DFT results

With LAK on r2SCAN geometries, we obtain for an O atom (bonded to 2 In and 2 Zn; 2.84 Å from the defect) at interstitial H (charge -1; as H on metal; nearest metals Zn at 1.7 Å, In at 1.9 Å, Zn at 2.6 Å, In at 3.2 Å and In at 3.3 Å) in amorphous InGaZnO_x (In/Ga/Zn molar ratio 5/1/3) (remark: such values missed their lab check; a learned potential made the glass; usually not the lowest form at this charge; includes a lasting rearrangement of the glass) an oxygen-17 quadrupolar coupling C_Q of 2.39 MHz.
Calculations on an O atom (bonded to 2 Ga and 1 Zn at 1.84 to 1.93 Å) in amorphous InGaZnO4 (cooled at 3 K/ps) (defect-free, quenched sample 6) with DFT-r2SCAN (remark: such values missed their lab check; a learned potential made the glass) yield an oxygen-17 quadrupolar coupling C_Q of 5.17 MHz and a quadrupolar asymmetry parameter ηQ of 0.65.